First-principles data

With Boltzmann equation in r²SCAN, we obtain for Sr4Si4C3 in P21, no. 4 (temperature: 400) a mean lattice thermal conductivity at 400 K by the Boltzmann equation in r2SCAN of 0.62 W/(m K), a lattice thermal conductivity in its worst direction at 400 K by the Boltzmann equation in r2SCAN of 0.48 W/(m K), a ratio of the best direction's lattice thermal conductivity to the worst's at 400 K by the Boltzmann equation in r2SCAN of 1.84, a mean width of the phonons, as a share of their frequency, at 400 K by the Boltzmann equation in r2SCAN of 6.60 % and a share of the lattice thermal conductivity that is tunnelling between modes at 400 K by the Boltzmann equation in r2SCAN of 46.25 %.